First-principles data

According to DFT-HSE06, GeS4Zn2 [I-42m, tetragonal] has a net spin moment of 0.00 μB/atom. According to r²SCAN, with independent particles, Rh12Si7U2 [P-3, trigonal] has an imaginary refractive index k of the film at 365 nm of 2.44 and a n_film(365 nm) of 2.33. At the r²SCAN0 level, Cs3F6Y [I4/mmm, tetragonal] (remark: without LO-TO splitting) shows a top zone-centre optical mode of 492 cm-1. According to DFT-r2SCAN, neptunium antimonide [P4/mmm, tetragonal] has a net spin moment of 2.21 μB/atom. At the isotropic Eliashberg theory in PBEsol level, RuTcZr2 [Fm-3m, cubic] shows an isotropic Migdal–Eliashberg critical temperature of 0.0 K. At the DFT-HSE06 level, NaCl-type scandium arsenide (temperature: 300, grain: 20) (remark: without scattering by electrons; metallic, and in good metals electrons carry most of the heat; the lattice part leaves out scattering by electrons, so may be too high) shows a phonon thermal conductivity in the direction of highest conductivity at 300 K from HSE06 Boltzmann transport calculations of 40.79 W/(m·K), an orientation-averaged phonon thermal conductivity at 300 K excluding phonon-isotope scattering (BTE with the HSE06 hybrid functional) of 40.79 W/(m·K), an a-axis lattice thermal conductivity at 300 K (BTE, HSE06) of 40.79 W/(m·K), a κ_L along b at 300 K (BTE, HSE06) of 40.79 W/(m·K) and a BTE-predicted c-direction phonon thermal conductivity κ_ph at 300 K in HSE06 of 40.79 W/(m·K). At the DFT-r2SCAN level, NNi2Pr6 [P21/c, monoclinic] shows a ρ_ph(300 K) along the best-conducting direction (r2SCAN, SOC-corrected where applicable) of 212.99 micro-ohm cm. According to strained cells' stresses (r²SCAN+rVV10), ScGaS3 [Cmc21] has a longitudinal elastic modulus (AMSET input) of 69 GPa. According to DFT-r2SCAN, Ga2SiTe [I-42d, tetragonal] has a r2SCAN electronic dielectric constant of 12.31. According to DFT-r2SCAN, CrAl7 [Cmmm] has a volume per atom of 15.5 Å³/atom. At the HSE06+D3 level, chalcopyrite magnesium germanium phosphide shows a net spin moment of 0.00 μB/atom. According to r²SCAN+rVV10, without spin-orbit coupling, at 300 K, CaP2Zn2 [P-3m1, trigonal] has an electron density-of-states effective mass of 1.24 m₀ and a m*_DOS,h of 0.69 m₀. At the HSE06, on the structure from r²SCAN level, hashemite (barium chromate) shows a high-frequency dielectric constant (HSE06) of 3.33. At the DFT-r2SCAN level, BaMg2O8P2 [R-3, rhombohedral] shows a calculated bandgap of 6.41 eV. According to DFT-r2SCAN, Pr4Ni3C5 [C2/m] has an intermediate-to-maximum principal plasma frequency ratio of 0.86, an α_sol (flat surface) of 51 %, a daylight transmittance at a film thickness of 10 nm of 38 %, a localised surface plasmon Q factor (−ε_1/ε_2) for 633 nm light of 0.00, an optical reflectance for 633 nm light of 47 % and a polarised reflectance contrast ΔR at 633 nm of 16 points. According to HSEsol, O6PbTi2 [C2/m, monoclinic] has a net spin moment of 0.00 μB/atom. According to DFT-r2SCAN, As12Sn3Sr14 [R3, rhombohedral] has a volume per atom of 29.8 Å³/atom. At the DFT-r2SCAN level, Ga4SnSb2Se [I-42m] shows a calculated Kane energy at the minimum direct band gap of 4.87 eV. According to DFT-PBEsol, Ge2NiY3 [Pnma, orthorhombic] has a net spin moment of 0.00 μB/atom. At the r²SCANh level, KNdO2 [R-3m, rhombohedral] shows a D_calc of 5.06 g/cm^3 and a ΔE vs. competing phases of -124 meV/atom. When it is measured, the density is 5.16 g/cm³ (α-NaFeO2 type, X-ray density). According to DFT-r2SCAN, CaGe(BO3)2 [R-3] has a volume per atom of 10.0 Å³/atom. According to PET-OMAD, anharmonic (SCPH), on a structure that the potential relaxed and DFT didn't, Al2C3Zr5 [R-3m, rhombohedral] (temperature: 300) has a lowest static phonon frequency in the supercell at 300 K (SCPH, machine-learned potential) of 34 cm-1, a lowest static phonon frequency among unit-cell-doubling modes at 300 K from SCPH using a machine-learning interatomic potential of 34 cm-1, an anharmonicity measure σ including zero-point motion at 300 K from SCPH with a machine-learned potential of 0.17, a MLIP-based SCPH lattice vibrational free energy at 300 K of 23.0 meV/atom, a dynamical stabilization temperature (SCPH, machine-learned potential) of 0.0 K and a lattice anharmonicity σ at 300 K (SCPH with a machine-learned force field, zero-point effects omitted) of 0.16. At the Boltzmann equation in r²SCAN level, dicalcium aluminate [Ima2, orthorhombic] shows a proportion of the phonon thermal conductivity due to interband tunnelling at 300 K in r2SCAN of 16.1 %, an anisotropy factor κ_lat(max)/κ_lat(min) at T = 300 K from the BTE with the r2SCAN meta-GGA of 1.33, a worst-direction phonon thermal conductivity k_ph at 300 K (Boltzmann transport, r2SCAN) of 4.67 W/(m·K), a mean phonon Γ/ω (r2SCAN, 300 K) of 3.3 % and a κ_l,avg (300 K, phonon BTE, r2SCAN) of 5.46 W/(m·K). According to DFT-r2SCAN, Hf3TaN2 [Cmcm] has a D_calc of 13.91 g/cm^3, a ΔE vs. competing phases of 102 meV/atom, a cohesive energy of the solid of 7.34 eV atom⁻¹ and a total DOS at the Fermi energy of 0.34 per eV per atom. According to DFT-r2SCAN, InN2Y3 [P63/mmc, hexagonal] has an electrical resistivity of a square nanowire 8 nm wide at 300 K (r2SCAN, with any SOC correction) of 35.9 micro-ohm cm, a r2SCAN Drude scattering time τ of electrons at 300 K, including any SOC correction of 9.2 fs, a phonon-limited electrical resistivity at 77 K from the Ziman formula of 6.90 micro-ohm cm, a plasma frequency (r2SCAN, with any SOC correction) of 3.89 eV, a phonon-limited TCR at 300 K (r2SCAN, including any SOC correction) of 0.360 % per K and a maximum-to-minimum directional resistivity ratio from r2SCAN with any spin-orbit coupling correction of 16.02. According to DFT-r2SCAN, CuInSe4Sn [Imma, orthorhombic] has a G of 26 GPa and a Young's modulus of 69 GPa. At the PBEsol, with independent particles level, AsTe3Y4 [Cmmm, orthorhombic] (gap: HSE06) shows a thickness for OD 3 at 193 nm of 51 nm, a n_film(193 nm) of 1.60 and an imaginary refractive index k of the film at 193 nm of 2.13. According to r²SCAN+rVV10, GdHI2 [P63/mmc, hexagonal] (remark: the magnetic order is undecided) has a net spin moment of 0.00 μB/atom. According to r²SCAN+rVV10, Bi2AlSe4Br [C2/m] has a highest principal lattice thermal conductivity (LTC) at 300 K from an r2SCAN phonon BTE calculation of 2.23 W/(m·K). At the DFT-r2SCAN level, CaScRh2 [P4/mmm] shows a bulk modulus of 102 GPa. At the DFT-r2SCAN level, ε-nickel nitride shows an electrical resistivity of a square nanowire 8 nm wide at 300 K (r2SCAN, with any SOC correction) of 24.0 micro-ohm cm, a r2SCAN Drude scattering time τ of electrons at 300 K, including any SOC correction of 18.6 fs, an electrical resistivity due to phonon scattering at 77 K in the Ziman approximation, using r2SCAN with any correction for spin-orbit interaction of 3.72 micro-ohm cm, a plasma frequency (r2SCAN, with any SOC correction) of 3.03 eV, a phonon-limited TCR at 300 K (r2SCAN, including any SOC correction) of 0.393 % per K and a maximum-to-minimum directional resistivity ratio of 2.51. According to r²SCAN+rVV10, Hg5O2F5 [C2/m] has a current spin polarization P (majority minus minority) of 0.00 %, an rms electron velocity at the Fermi level of 7.37 10⁵ m/s, a smallest principal value of the plasma frequency tensor of 2.68 eV, a resistivity × mean free path (ρλ) of 42.3 10⁻¹⁶ Ω m², a minimum ρλ over the transport axes of 38.5 10⁻¹⁶ Ω m² and a product of bulk resistivity and mean free path along the least favourable axis of 48.3 10⁻¹⁶ Ω m².